DFT results

Compound  Symmetry  Theory  Remark  net magnetic moment μ [μB/atom]
Y3NbO7  C2221  HSE06 hybrid DFT  -  0.0
AgLi2KP2O7  P21  r2SCAN+rVV10  -  0.0
Pt2MnCr  P4/mmm  r2SCAN meta-GGA  -  0.2
Ba6In2O  C2/m  r2SCAN+rVV10  the magnetic order is undecided  0.1
Ti2LaNaO6  Pmn21  r2SCANh  -  0.0
Co2SiN3  Cmc21  r2SCAN meta-GGA  -  0.0
GaCa3O  Pm-3m  GGA-PBEsol  the magnetic order is undecided  0.1
AlGaZnNi3  P4mm  r2SCAN meta-GGA  -  0.0
Sr2TeSe  R-3m  r2SCAN+rVV10  -  0.0
Ta4W4PtC4N3  P-6m2  GGA-PBEsol  -  0.0
GaFe3YB  P6/mmm  r2SCAN meta-GGA  -  0.0
Bi4Al8Pd9Ir3  P-42m  r2SCAN meta-GGA  -  0.0
Ca3Sc8In3Se8S8  R-3m  r2SCAN+rVV10  -  0.0
GaLa12Si5  Immm  r2SCAN+rVV10  -  0.0
InTeI  Pmn21  r2SCAN+rVV10  -  0.0
In2Si2O7  P21/c  r2SCAN meta-GGA  -  0.0
CoLa5S4  I4/m  r2SCAN meta-GGA  -  0.0
NdHF10B2  P21/m  r2SCAN meta-GGA  4f moments left out  0.0
IrCo6CrAs24  P-1  r2SCAN meta-GGA  the magnetic order is undecided  0.0
WMgNaN3  Pca21  r2SCAN meta-GGA  -  0.0
Ir7MnLa16O48  P-1  r2SCAN meta-GGA  the magnetic order is undecided  0.1
CuSbTe  P3m1  revTPSS  -  0.0
Li2Co3Al4  I4/mmm  r2SCAN meta-GGA  -  0.0
SnPdTe3  R-3m  r2SCAN+rVV10  -  0.0